Task: estimate the HSE12s result for the tetragonal intermetallic MnNiCu$_2$(1 0 0) surface (I4/mmm, No. 139) (t$_{film}$ = 7.0 Å) (remark: doubtful: it includes the strain energy of another functional's geometry).
Answer: surface formation energy 1.3 J m⁻²

Q: What does HSE12 give for Ti3AlC2 (P63/mmc)?
A: The average DOS within approximately ±0.4 eV of the Fermi level is 0.214 states/eV per atom.

Q: What does r²SCAN give for neutral Sb$_{Pd}$ (site 1 of 4) in tetragonal niobium palladium antimonide (Nb$_2$Pd$_9$Sb) (P4/mmm, No. 123) (24-atom cell, chemical potentials of the pure elements)?
A: The E$_{form}$ is 2.1 eV.

Q: What does MACE-MPA-0 (machine-learned potential) give for neutral V$_{Sn}$ (6-fold site) in shandite-type Sn$_2$Co$_3$S$_2$ (28-atom cell, chemical potentials of the pure elements)?
A: The E$_{form}$ is 1.7 eV.

Task: estimate the GGA-PBEsol result for monoclinic manganese vanadium boride (MnVB$_6$) (Cm, No. 8).
Answer: net spin moment 0.1 Bohr magnetons per atom

Q: What does HSE give for H$_{O}$ (site 1 of 4) in monoclinic Zn$_2$Si$_3$O$_8$ (C2/m, No. 12) (1 out of 24)?
A: The ΔE$_{sub}$ is 6.1 eV.

Task: estimate the HSE result for Co$_{In}$ in monoclinic In$_2$Si$_2$O$_7$ (C2/m, No. 12) (1 out of 6).
Answer: a 6.580 Å, lattice constant b 8.560 Å, unit-cell edge length c 4.690 Å, mean dopant–neighbour distance over the 6 closest atoms 2.031 Å and ΔV/V (per-atom volumes) -2.370 %

Q: What does vdW-DF2 give for ZnSc$_2$O$_4$ spinel?
A: The theoretical widest band gap in the vicinity of the Fermi level is 3.153 eV and the theoretical HOMO-LUMO energy gap ΔE$_{HL}$ is 3.153 eV.

Task: estimate the BEEF-vdW result for a (110)-oriented slab of intermetallic LaCu$_2$ (thickness ≈ 13 Å, Ge substituted for the outermost Cu).
Answer: average DOS within approximately ±0.2 eV of the Fermi level 0.723 states/eV per atom

Task: estimate the GGA-PBEsol result for Nb$_{V}$ in orthorhombic intermetallic VRuPtNi (Pmmm, No. 47) (1 out of 8).
Answer: ΔE$_{sub}$ -0.3 eV

Q: What does r²SCAN give for orthorhombic zirconium titanium silicide (ZrTiSi$_4$) (Pmma, No. 51)?
A: The theoretical electronic band gap is 0.0 eV.

Q: What does TASK give for the (010) surface of Mg3Ga2Al (Ibam) (7.1 Å film)?
A: The work function is 3.0 eV.

Q: What does r²SCAN give for the (1 0 0) surface plane of monoclinic hafnium telluride (Hf$_2$Te$_3$) (P2$_1$/m, No. 11) (t$_{film}$ = 13.9 Å)?
A: The work function is 4.3 eV.

Q: What does GGA-PBEsol give for Si$_{Al}$ (6-fold site) in trigonal intermetallic Ba$_7$Al$_{13}$ (P$\bar{3}$m1, No. 164) (1 out of 26)?
A: The average DOS within approximately ±0.4 eV of the Fermi level is 0.471 states/eV per atom.

Q: What does WC give for the (100) surface of Na3GaI4 (I4/mmm) (6.4 Å film)?
A: The theoretical lowest direct bandgap is 2.826 eV.

Q: What does BLYP give for a (100)-oriented slab of intermetallic SrMgAg (≈9-Å-thick layer, indices in the ordered crystal's lattice basis)?
A: The average DOS within approximately ±0.2 eV of the Fermi level is 0.567 states/eV per atom.

Task: estimate the HISS+SOC result for the tetragonal AlCu$_2$BSe$_4$(1 0 0) surface (I$\bar{4}$, No. 82) (t$_{film}$ = 10.8 Å) (remark: doubtful: it includes the strain energy of another functional's geometry).
Answer: surface formation energy 1.0 J m⁻²

Q: What does r²SCAN+SOC give for neutral Vac$_{Rh}$ (next to 2 Pt, 6 Rh and 4 V) in orthorhombic intermetallic VRh$_2$Pt (Ama2, No. 40) (supercell of 32 atoms)?
A: The average DOS within approximately ±0.4 eV of the Fermi level is 0.794 states/eV per atom.

Q: What does MGGAC give for Heusler AlNi$_2$Ta?
A: The average DOS within approximately ±0.2 eV of the Fermi level is 0.537 states/eV per atom and the ⟨v$_F$⟩ is 3.707 10⁵ m/s.

Task: estimate the AM05 result for tetragonal intermetallic Ti$_4$CrWGa$_4$ (P4/m, No. 83) (remark: doubtful: it includes the strain energy of another functional's geometry).
Answer: ΔE$_{mix}$ vs. P4/mbm Ti$_2$CrGa$_2$ and P4/mbm Ti$_2$WGa$_2$ -16.84 meV/atom

Q: What does GGA-PBEsol give for the tetragonal intermetallic MgHf$_2$Ni$_2$(1 0 0) surface (P4/mbm, No. 127) (t$_{film}$ = 7.2 Å)?
A: The work function is 4.0 eV.

Q: What does r²SCAN+rVV10 give for a 2D sheet of 1T-CrTe$_2$ (P$\bar{3}$m1, No. 164) (1 ML)?
A: The net spin moment is 0.8 Bohr magnetons per atom.

Task: estimate the GGA-PBEsol result for tetragonal intermetallic Hf$_4$RuRh$_3$ (I4/mmm, No. 139).
Answer: incompressibility 197 GPa

Task: estimate the HSE result for Sr4Zn4Bi3AsF4 (I4mm).
Answer: ΔH$_f$ -1.8 eV atom⁻¹